Computed values

r2SCAN+rVV10 predicts that a tetragonal TiAl(110)/cubic BaO(100) junction (remark: this method failed a lab check: work of separation) has a work of separation W_sep of 1.57 J/m2.

r2SCAN+rVV10 gives a cubic LaTe(100)/orthorhombic NiSi(001) junction a work of separation W_sep of 1.71 J/m2, a shortest interatomic distance across the interface of 2.84 Å and a work function of the film minus that of the substrate of -1.68 eV.

r2SCAN+rVV10 predicts that a β-NaN3(01-12)/α-B6O(01-12) junction has a work of separation W_sep of 1.71 J/m2, a shortest interatomic distance across the interface of 1.50 Å and an interfacial dipole energy of -2.11 eV.

r2SCAN+rVV10 gives an orthorhombic GaO2H(100)/hexagonal MgTe(10-10) junction a work of separation W_sep of 0.401 J/m2, a shortest interatomic distance across the interface of 2.10 Å and an interfacial dipole energy of -0.801 eV.

r2SCAN+rVV10 gives a tetragonal PbTiO3(100)/rhombohedral TlSbTe2(10-14) junction a work of separation W_sep of 0.565 J/m2, a shortest interatomic distance across the interface of 2.77 Å and an interfacial dipole energy of -0.205 eV.

r2SCAN+rVV10 gives a rhombohedral Bi(0001)/antifluorite Rh2P(111) junction a work of separation W_sep of 1.15 J/m2, a shortest interatomic distance across the interface of 2.66 Å and a work function of the film minus that of the substrate of -0.633 eV.

r2SCAN+rVV10 gives Cd(0001) on Al2O3(0001) (corundum structure) (remark: this method failed a lab check: a work of adhesion's change between two substrates) a work of separation W_sep of 0.810 J/m2 and a work of adhesion (lesser of the work of separation and twice the metal surface energy) of 0.813 J/m2.

r2SCAN+rVV10 gives P6/mmm NdGa2(0001) on Pnma TiSi(001) a work of separation W_sep of 2.21 J/m2, a shortest interatomic distance across the interface of 2.50 Å and a work function of the film minus that of the substrate of 0.350 eV.

r2SCAN+rVV10 predicts that a cubic GaSb(100)/hexagonal YCuO2(11-22) junction has a work of separation W_sep of 1.02 J/m2, a shortest interatomic distance across the interface of 1.89 Å and an interfacial dipole energy of 1.74 eV.

r2SCAN+rVV10 gives P21/c Ba2Bi2O5(100) on Pmn21 Cu2HgSiS4(010) a work of separation W_sep of 0.646 J/m2, a shortest interatomic distance across the interface of 1.64 Å and an interfacial dipole energy of -2.51 eV.

r2SCAN+rVV10 gives an orthorhombic AlInN2(100) [wurtzite (11-20)]/tetragonal InGaAs2(112) [zincblende (110)] junction a work of separation W_sep of 1.25 J/m2, a shortest interatomic distance across the interface of 1.93 Å and an interfacial dipole energy of -0.485 eV.

r2SCAN+rVV10 gives a fcc Ag(110)/orthorhombic BeSiN2(010) junction (remark: this method failed a lab check: work of separation) a work of separation W_sep of 1.14 J/m2.